Computed values

trigonal SnGe5Si2 (space group P3m1, no. 156); r2SCAN; density of states N(E) averaged over approximately EF ± 0.4 eV: 0.070 states/eV per atom
rhombohedral KYS2(11-20) surface (space group R-3m, no. 166), t_film = 6.1 Å; PBE; calculated min. direct gap: 1.815 eV
TaMoS4, 2D form; revPBE; density of states N(E) averaged over approximately EF ± 0.4 eV: 0.429 states/eV per atom
BiSbSeTe2, neutral Te-site vacancy (next to 2 Bi and 1 Sb) in a sheet, 20-atom supercell; PBEsol (remark: doubtful); electron affinity χ: 4.26 eV
tetragonal Cu4TiS4(001) surface (space group I-42m, no. 121), t_film = 21.4 Å; PBE; ionization potential: 5.57 eV
trigonal In2Ga2SSe3 (space group P3m1, no. 156); PET-OMat-S+D3(BJ) (machine-learned potential); bulk modulus K: 30 GPa
rhombohedral Li2ZrTeO6 (space group R3, no. 146), Mn dopant on a Li site (site 2 of 2), on 1 of 8 sublattice sites; PBE (remark: doubtful: the moment doesn't fit the electron count, so bands are partly filled on this k-mesh); total magnetic moment per cell: 4.888 Bohr magnetons; maximum spin magnetic moment on a single atom: 4.363 Bohr magnetons
SnSSe (space group P2/m), sheet, 2 layers; PBE+D3(BJ); effective mass of electrons: 0.35 m0
Sn3Si4Ge (space group Cm); r2SCAN; mass per unit volume: 4.388 g cm⁻³; average nearest-neighbour interatomic distance: 2.486 angstrom; unit-cell edge length a: 15.56 angstrom; b: 4.118 angstrom; length of lattice vector c: 7.192 angstrom; interaxial angle β in the conventional cell: 117.3 °
orthorhombic W2S3Te (space group Pmc21, no. 26), 2D form, layer count 1; HSE03 (remark: doubtful); electron affinity χ: 3.19 eV
orthorhombic SbNbTe4 (space group Pmn21, no. 31), 2D form, 2-layer-thick film; LDA; work function φ: 4.68 eV
rhombohedral IrCuAl4 (space group R-3m, no. 166), neutral Cu-site vacancy, vs. pure elements, 24 atoms/cell; PET-MAD-S 1.6 (machine-learned potential); formation enthalpy: 1.40 eV
SrSnS3 (space group Pnma), neutral Sn vacancy, 40-atom cell, from the pure elements; r²SCAN+D3(BJ)-ATM (remark: doubtful: it includes the strain energy of another functional's geometry); formation enthalpy: 3.96 eV
monoclinic Al8P3As5 (space group Cm, no. 8), neutral As-site vacancy (site 1 of 5), vs. pure elements, 32 atoms/cell; MACE-MPA-0 (machine-learned potential); formation enthalpy: 3.31 eV
monoclinic PbCdBr4 (space group P2/m, no. 10), 2D form, 2-layer-thick film; LDA; calculated band gap Eg: 2.58 eV
rhombohedral In2NP (space group R3m, no. 160); PBEsol; density of states N(E) averaged over approximately EF ± 0.2 eV: 0.125 states/eV per atom